CHCHC(CHC)CHCH on Ni(111) | rev-vdW-DF2 | net Bader charge of the adsorbate -1.22 e | ΔΦ_ads at an area of 0.85 nm² per adsorbate -0.94 eV | highest harmonic vibrational frequency of the adsorbate 3037 cm-1
TiAl3 in I4/mmm, C trapped at a vacancy of Al, the lowest of the inequivalent Al sites, C next to 2 Ti and 3 Al, including the vacancy's formation, C taken from CH4 with release of H2, removed Al referred to the pure element | r2SCAN+rVV10 on rescaled r2SCAN geometries (remark: not checked against measurements) | solution energy without ZPE correction 3.67 eV | heat of solution with the ZPE correction calculated in r2SCAN 3.10 eV
gas-phase reaction SiH3Me + HF → SiH2MeF + H2 | transition-state theory on ωB97M(2)//PBE0-D3(BJ) (remark: not checked against measurements; the barrier from the reactants' complex may be much higher) | log10 of the pseudo-first-order rate coefficient (s⁻¹) at 200 °C under 100 Pa of the co-reactant -10.4 | log10 of the pseudo-first-order rate coefficient (s⁻¹) at 300 °C under 100 Pa of the co-reactant -7.9 | log10 of the pseudo-first-order rate coefficient (s⁻¹) at 400 °C under 100 Pa of the co-reactant -6.2
gas-phase reaction Ir(nacnac)3 → Ir(nacnac)2 + nacnac, nacnac: N,N'-dimethyl-2,4-pentanediiminato | r2SCAN-D4//PBE0-D3(BJ) (remark: not checked against measurements) | enthalpy of bond dissociation at 298 K 324.6 kJ/mol
bare TiN(100) versus amorphous SiO2 with 4.1 OH per nm², initial uptake of tricarbonyl(trimethylenemethane)ruthenium after the inhibitor butyltrihydroxysilane (100 Pa; a layer with a one-molecule gap in each cell wherever it stays), precursor at 10 Pa | transition-state theory on optB88-vdW//r2SCAN+rVV10 (no better than guessing on published processes) (remark: r2SCAN+rVV10 missed its lab check on sticking probabilities; first steps on ideal surfaces, not a film's selectivity; one patch of a glass that a learned potential made; the limits are for a further step that takes 1 s or no time; the reference surface relaxed to a lower form; the slab has a lower form; this approach missed its lab check on selectivity; uptake on SiO2 may be too high; uptake on TiN(100) may be too low) | lower limit of log10 of the uptake rate on TiN(100) over that on SiO2 at 250 °C -33.3 | lower limit of log10 of the uptake rate on TiN(100) over that on SiO2 at 350 °C -28.1 | upper limit of the base-10 logarithm of the uptake rate on TiN(100) relative to SiO2 at 250 °C -28.6 | upper limit of the base-10 logarithm of the uptake rate on TiN(100) relative to SiO2 at 350 °C -22.1
amorphous In-Zn-O with In:Zn = 1:2, Zn atom (bonded to 4 O; 2.65 Å from the defect) at interstitial H (charge +1; as a hydroxyl; nearest metals Zn at 2.4 Å, Zn at 2.6 Å, Zn at 2.6 Å, Zn at 2.6 Å and Zn at 2.7 Å) | r2SCAN (remark: such values missed their lab check; a learned potential made the glass; the structure isn't a minimum in HSE06) | zinc-67 quadrupolar coupling C_Q -9.9 MHz | ηQ 0.78
InGaZnO4 in P2/m, N on O's site next to W on In's site, with its cations ordered, in its lowest form at each charge | HSE06 (remark: not checked against measurements) | relaxation volume for q = +1, EF at the VBM 0.7 Å3 | charge-state +1 relaxation volume, Fermi level pinned to the conduction band edge 4.4 Å3
the gas-phase dissociative ionization e⁻ + MoCpMe(CO)3 → MoCp(CO)3 + CH3⁺ + 2 e⁻ | B2GP-PLYP-D3(BJ)//ωB97X-D3(BJ) (remark: not checked against measurements) | thermodynamic threshold energy at 0 K 11.74 eV
CH3CH2CH on the Si-terminated PtSi(011) surface (axes b < a < c) | rev-vdW-DF2 (remark: this method missed its lab check) | formation energy w.r.t. CH4(g) + H2(g) 2.02 eV
isolated neutral Ar–Sc atom pair, lowest electronic state found, head-on collision, by centre-of-mass energy | scalar-relativistic CCSD(T) (remark: not checked against measurements) | distance of closest approach r0 at E = 1 eV 2.299 Å | distance of closest approach r0 at E = 3 eV 1.961 Å | distance of closest approach r0 at E = 10 eV 1.628 Å | distance of closest approach r0 at E = 30 eV 1.313 Å | distance of closest approach r0 at E = 100 eV 0.968 Å | distance of closest approach r0 at E = 300 eV 0.721 Å
Fd-3m Ge with [Sn_Ge] = 1.4×10²¹ cm⁻³ (3.12% of lattice sites), periodic array of neutral dopants, at the undoped r2SCAN lattice | r2SCAN | ⟨Δa/a⟩ expected on full cell relaxation 0.502 % | linear lattice dilation per unit dopant density 3.67 Å3
amorphous 1:1:2 indium-gallium-zinc oxide, O atom (bonded to 2 In, 1 Ga and 1 Zn; 3.14 Å from the defect) at an O vacancy holding one H (charge +1; as H on metal; the missing O was bonded to 1 In, 1 Ga and 2 Zn; nearest metals Zn at 1.6 Å, In at 2.0 Å, Ga at 2.5 Å, Zn at 3.1 Å and Zn at 3.3 Å) | r2SCAN (remark: not checked against measurements; a learned potential made the glass; includes a lasting rearrangement of the glass; without the cell's charged background, about 0.2 eV higher per unit of positive charge; with the core hole its sign may differ) | initial-state O 1s core-level shift (CLS) from the mean O binding energy in the defect-free film -0.34 eV | defect-induced initial-state shift in the O 1s binding energy of the same atom 0.26 eV
amorphous Al2O3 with 7.2×10¹⁴ OH/cm², MoO2Cl2 adsorbed on a full inhibitor layer of ethanol (bound by EtOH + OH* → C2H5O* + H2O; 5.4 per nm²), 1.11 nm² cell, gas at 10 Pa | transition-state theory on rev-vdW-DF2//r2SCAN+rVV10 (remark: not checked against measurements; one patch of a glass that a learned potential made; the slab has a lower form; with estimated vibrations) | log10 of the equilibrium fractional coverage by the intact molecule at 400 °C, ignoring reactions -9.3
single Ru adatom on W(110) with Mg in a quarter of its top layer | transition-state theory on RPBE with r2SCAN+rVV10's prefactor (remark: not checked against measurements; the added element's arrangement is assumed; the prefactor is assumed, and may be tenfold off) | rate constant kex(25 °C) per path for exchange with a surface atom 6.9e-21 s⁻¹ | rate constant kex(100 °C) per path for exchange with a surface atom 2.6e-14 s⁻¹ | rate constant kex(250 °C) per path for exchange with a surface atom 8.3e-07 s⁻¹ | rate constant kex(400 °C) per path for exchange with a surface atom 0.012 s⁻¹
random zinc-blende ZnSe0.75S0.25 alloy | r2SCAN | mean Bader charge per Zn atom 0.87 e | mean Bader charge per Se atom -0.84 e | mean Bader charge per S atom -0.96 e
gas-phase electron–SbHBr2 collision process yielding the SbHBr⁺ fragment ion, a neutral Br atom and 2 free electrons | r2SCAN-D4//ωB97X-D3(BJ) (remark: not checked against measurements) | thermodynamic threshold energy at 0 K 11.17 eV
O(2×1)/Mo(110) with threefold-hollow adsorption at θ_O = 0.5, surface Mo atom (bonded to H, O and 10 Mo, and to S of the adsorbate; 1.1 Å below the adsorbate-free surface's top heavy atom) beside reacted BuSH (split into C4H9S (on Mo) and H (on Mo)), coverage 0.89 per nm² | r2SCAN on r2SCAN+rVV10 geometries (remark: other products may be lower) | atoms-in-molecules (AIM) charge on Mo in the ground state 0.66 e | final-state Bader charge of Mo, including the core-hole charge 0.19 e
gaseous SF⁺, cation of: sulfur monofluoride | ωB97M-V//ωB97X-D3(BJ) | ground-state spin multiplicity (2S + 1) 3
amorphous HfO2 with 6.7×10¹⁴ OH/cm², reaction [C2H3O2]* + Hf(MeCp)2Me(OMe) → Me* + [C2H3O2]Hf(MeCp)2(OMe)* (Hf(MeCp)2Me(OMe) = methoxo(methyl)bis(methylcyclopentadienyl)hafnium) at a full inhibitor layer of acetic acid (bound by AcOH + OH* → C2H3O2* + H2O; 6.7 per nm²), less one molecule per cell,, 1.19 nm² cell, gas at 10 Pa | transition-state theory on ωB97M-V//r2SCAN+rVV10 (remark: not checked against measurements; one patch of a glass that a learned potential made; the product can fall back, so it assumes a further step that takes 1 s; with estimated vibrations) | log10 of net reaction events per site per second at 150 °C, disregarding competing reactions -21.3 | log10 of net reaction events per site per second at 250 °C, disregarding competing reactions -20.5 | log10 of net reaction events per site per second at 350 °C, disregarding competing reactions -20.0
Si in Fd-3m, cubic, PKA on the Si sublattice, bonded to 4 Si, 144-atom cell at 0 K, kicked about 3° off [100], 52° from pointing at a bonded neighbour, on a line that passes 1.9 Å from the Si atom 1.4 Å ahead, one trajectory after a recoil of 15.7 eV | r2SCAN molecular dynamics | PE at 36.44 fs, referenced to the perfect lattice 8.86 eV | PE at 57.27 fs, referenced to the perfect lattice 12.11 eV | PE at 81.84 fs, referenced to the perfect lattice 12.77 eV
ScBe5 in P6/mmm, hexagonal, r2SCAN structure | PBEsol | mean Fermi velocity vF 6.27 ×10⁵ m/s
gas-phase reaction [Al(SH)3]2 → 2 Al(SH)3 | ωB97M(2)//PBE0-D3(BJ) (remark: not checked against measurements) | enthalpy of dissociation at 298 K 136.9 kJ/mol
aqueous conversion of [Al(C2H3O2)3(H2O)3] (octahedral, singlet, ligand bound by 3 carboxyl O) to [Al(C2H3O2)3(H2O)2] (octahedral, singlet, ligand bound by 4 carboxyl O), balanced by liquid water; ligand, in any protonation state: acetate | r2SCAN-D4/SMD//B3LYP-D4 with no outer waters (remark: not checked against measurements) | ΔG⦵ at 25 °C 10.3 kJ/mol
alpha-quartz SiO2 in P3221, C on Si's site, charge +1, spin 1/2, about C1 symmetry, nucleus: Si with 4 O at 1.61 to 1.62 Å, 3.49 Å from the atom with the most spin | HSE06 (remark: the isotropic part lacks core polarization) | ²⁹Si isotropic hyperfine coupling constant 1.76 MHz | anisotropic ²⁹Si hyperfine constant b (A∥ = a + 2b) -0.46 MHz